GaCaPO in P3m1 was studied in DFT-r2SCAN, where its E_f equals -1.82 eV atom⁻¹. Zn6S5Te in Cm was studied in DFT (LDA) (remark: doubtful: it includes the strain energy of another functional's geometry), where its E_f equals -0.76 eV atom⁻¹. Ni2ZrP2 in P-3m1 was studied in DFT (LDA) (remark: doubtful: it includes the strain energy of another functional's geometry), where its E_f equals -1.02 eV atom⁻¹. Nb4Ru in R-3m was studied in DFT (LDA), where its E_f equals -0.17 eV atom⁻¹. PtLaGe2Si in I4mm was studied in AM05, where its E_f equals -0.84 eV atom⁻¹. TiCr5Ga2 in P-4m2 was studied in SOGGA11, where its E_f equals -0.08 eV atom⁻¹. Within DFT-PBEsol, Al2Cu3PdZr2 in P3m1 is found to have an E_f of -0.49 eV atom⁻¹. AlIrHfCa in F-43m was studied in OFR2, where its E_f equals -0.46 eV atom⁻¹. Mn2YSiP in I4mm was studied in TM, where its E_f equals -0.91 eV atom⁻¹. Within DFT-PBEsol, Al2AgAu2Mg in P-3m1 is found to have an E_f of -0.41 eV atom⁻¹. Within DFT-PBEsol, LiNbO3-type ZnPbO3 in R3c is found to have an E_f of -1.11 eV atom⁻¹. Within OFR2, BaP2B2O7 in R-3m (remark: doubtful: it includes the strain energy of another functional's geometry) is found to have an E_f of -2.34 eV atom⁻¹. Within DFT-r2SCAN, BiCa4S2I in I4/mmm is found to have an E_f of -1.78 eV atom⁻¹. Ba2H2Br3Cl in Pm was studied in N12, where its E_f equals -1.67 eV atom⁻¹. AlIn2BSb4 in Amm2 was studied in DFT (LDA) (remark: doubtful: it includes the strain energy of another functional's geometry), where its E_f equals 0.18 eV atom⁻¹. Within DFT-r2SCAN, TlIn2Hf in I-4m2 is found to have an E_f of -0.01 eV atom⁻¹. Within vdW-DF-cx, Ag3AuLa2 in Pmm2 is found to have an E_f of -0.37 eV atom⁻¹. NiLaGe in P4/nmm was studied in DFT-HSE06, where its E_f equals -0.74 eV atom⁻¹. ZnSrBaAs2 in Cmc21 was studied in PBEsol+D3(BJ) (remark: doubtful: it includes the strain energy of another functional's geometry), where its E_f equals -0.97 eV atom⁻¹. Within MACE-MPA-0 (machine-learned potential), Ge3C5 in P1 is found to have an E_f of 0.75 eV atom⁻¹. Within PET-OMat-S (machine-learned potential), Al5MoNbTi in P4/mmm is found to have an E_f of -0.25 eV atom⁻¹. SnPb7S8 in Fm-3m was studied in PET-OMat-S (machine-learned potential), where its E_f equals -0.54 eV atom⁻¹. Within MACE-MPA-0 (machine-learned potential), Y2SbO2 in I4/mmm is found to have an E_f of -2.79 eV atom⁻¹. AuPdRhZr in Pmmm was studied in BEEF-vdW, where its E_f equals -0.68 eV atom⁻¹. InGeSb in R-3m was studied in DFT-r2SCAN, where its E_f equals 0.00 eV atom⁻¹. Within DFT-r2SCAN, AuPtZr2 in P4/mmm is found to have an E_f of -0.73 eV atom⁻¹. Within DFT (LDA), In2AlTi6N3 in C2/m (remark: doubtful: it includes the strain energy of another functional's geometry) is found to have an E_f of -1.32 eV atom⁻¹. Within DFT-r2SCAN, GaRh2Ti in P4/mmm is found to have an E_f of -0.81 eV atom⁻¹. ordered Cd0.2Hg0.4Zn0.4O in R3m was studied in DFT-r2SCAN, where its E_f equals -0.92 eV atom⁻¹. Sn3Cu2Sc3 in P-62m was studied in AM05, where its E_f equals -0.50 eV atom⁻¹. AgNaS in F-43m was studied in PET-MAD-S 1.6+D3(BJ) (machine-learned potential), where its E_f equals -0.76 eV atom⁻¹. Within WC, Mo3W2Ru in P4/mmm (remark: doubtful: it includes the strain energy of another functional's geometry) is found to have an E_f of 0.12 eV atom⁻¹.